r2SCAN gives CaWO4 (Cmc21) a distance to the next valence band of 0.00 eV.
r2SCAN+rVV10 predicts that BaSrOSe (Pca21) has a distance to the next valence band of 0.00 eV.
r2SCAN+rVV10 predicts that Ca4AsI5 (C2/m) has a distance to the next valence band of 0.21 eV.
r2SCAN predicts that Ca3WO6 (tricalcium tungstate) (C2/m) has a distance to the next valence band of 0.01 eV.
r2SCAN+rVV10 gives Li(NH3)B3H8 (Cc) a distance to the next valence band of 0.04 eV.
r2SCAN+rVV10 predicts that C14H17N5O (P-1) has a distance to the next valence band of 0.16 eV.
r2SCAN+rVV10 predicts that C28H32CdN2O4P2S4 (P-1) has a distance to the next valence band of 0.39 eV.
r2SCAN gives BaTa2O6 (barium metatantalate) (P4/mmm) a distance to the next valence band of 0.00 eV.
r2SCAN gives Ca2SeS (R-3m) a distance to the next valence band of 0.00 eV.
r2SCAN gives Rb2Ca(CO3)2 (R-3m) a distance to the next valence band of 0.11 eV.
r2SCAN+rVV10 predicts that Cs2NaSb (P63/mmc) has a distance to the next valence band of 0.00 eV.
r2SCAN+rVV10 predicts that RbMg4As2P (P4/mmm) has a distance to the next valence band of 0.10 eV.
r2SCAN gives Li2PdP4O12 (P-1) a distance to the next valence band of 0.03 eV.
r2SCAN+rVV10 predicts that XeNO3F (xenon(II) fluoride nitrate) (P21/c) has a distance to the next valence band of 0.00 eV.
r2SCAN gives Na2Rh2GeSe6 (C2/m) a distance to the next valence band of 0.00 eV.
r2SCAN+rVV10 gives Rb3ScSb2Te6 (C2/m) a distance to the next valence band of 0.32 eV.
r2SCAN+rVV10 gives C3H7NO2S (cysteine) (P21/c) a distance to the next valence band of 0.00 eV.
r2SCAN+rVV10 gives C13H10F2N2O3 (P-1) a distance to the next valence band of 0.00 eV.
r2SCAN gives SrCa2MoO6 (P21/c) a distance to the next valence band of 0.00 eV.
r2SCAN+rVV10 predicts that Rb2(OH)I (P21/m) has a distance to the next valence band of 0.06 eV.
r2SCAN gives AgHfO(PO4) (C2/c) a distance to the next valence band of 0.00 eV.
r2SCAN gives Rb3Ta(O2)4 (I-42m) a distance to the next valence band of 0.06 eV.
r2SCAN+rVV10 predicts that In3GaSb4 (I-42m) has a distance to the next valence band of 0.00 eV.
r2SCAN+rVV10 predicts that Sr3GeS4 (Pmm2) has a distance to the next valence band of 1.15 eV.
r2SCAN+rVV10 gives BeBrCl (Ima2) a distance to the next valence band of 0.06 eV.
r2SCAN gives CsS2O4 (P21/c) a distance to the next valence band of 0.00 eV.
r2SCAN predicts that MgPtO3 (R3c) has a distance to the next valence band of 0.06 eV.
r2SCAN+rVV10 predicts that TlCuHgS2 (P2/c) has a distance to the next valence band of 0.65 eV.
r2SCAN+rVV10 gives C6H10Cl2N2O (P-1) a distance to the next valence band of 0.00 eV.
r2SCAN predicts that KNaMgH4 (Cmcm) has a distance to the next valence band of 0.00 eV.
r2SCAN+rVV10 predicts that BSe2 (P21/c) has a distance to the next valence band of 0.10 eV.
r2SCAN+rVV10 predicts that K2NaInAs2 (Ibam) has a distance to the next valence band of 0.05 eV.